DFT results

initially clean Mo(110) with 7.2 S atoms added per nm², recoil ejection of MoS from the surface, kick along the outward normal to the group MoS as a whole with ligands that it shared with its neighbours, which has 10 Mo-Mo, 1 Mo-S and 3 S-Mo bonds to the surface and whose Mo lies 1.72 Å below the highest atom, 0.84 nm² cell at 0 K, one trajectory after a recoil of 11.58 eV / r2SCAN molecular dynamics / highest force resisting detachment of MoS from the surface 5.13 eV/Å / Δz of MoS at F_max 0.560 angstrom / MoS exit angle relative to the normal as it clears the surface 18 degrees / translational kinetic energy of MoS parallel to the surface at the moment of escape 0.09 eV / kinetic energy of the MoS group about its centre of mass as it comes free 0.04 eV / lattice kinetic energy as the departing MoS clears the slab 0.76 eV